Ni2Ir2GeSi (space group P4mm, no. 99); RPA@PBEsol (remark: doubtful: it includes the strain energy of another functional's geometry); formation energy: -0.28 eV per atom